Computed values

PBE+D3 gives a sheet of bismuth sulfide (two layers, parallel, S over S) an ionization potential (IP) of 6.39 eV.

PBE+D3(BJ) gives a sheet of Sb2Se2Te (two layers, turned 180°, Se over Se) (remark: doubtful) an ionization potential (IP) of 4.51 eV.

LDA gives a sheet of CdF2 (two layers, parallel, F over a deeper F) an ionization potential (IP) of 9.16 eV.

PBE+D3(BJ) gives a sheet of WSeTe (two layers, turned 180°, Se over Te) (remark: doubtful) an ionization potential (IP) of 3.99 eV.

PBE gives a sheet of molybdenum diselenide (two layers, turned 180°, Se over Se) an ionization potential (IP) of 5.30 eV.

LDA predicts that a sheet of GaSe (two layers, parallel, Se over Se) has an ionization potential (IP) of 5.59 eV.

r2SCAN gives a sheet of thallium(I) oxide (two layers, parallel, Tl over O) an ionization potential (IP) of 4.97 eV.

r2SCAN predicts that a sheet of tin disulfide (two layers, turned 180°, S over S) has an ionization potential (IP) of 7.05 eV.

HSE03 gives a sheet of SbNbC₂ (two layers, turned 180°, Sb over C) (remark: doubtful) an ionization potential (IP) of 6.00 eV.

HSEsol predicts that a sheet of magnesium chloride (two layers, parallel, Cl over a deeper Cl) has an ionization potential (IP) of 9.19 eV.

r²SCAN+rVV10 gives a sheet of indium monoselenide (two layers, turned 180°, Se over a hollow) an ionization potential (IP) of 5.91 eV.

LDA+SOC predicts that a sheet of gallium(II) sulfide (two layers, turned 180°, S over Ga) has an ionization potential (IP) of 6.14 eV.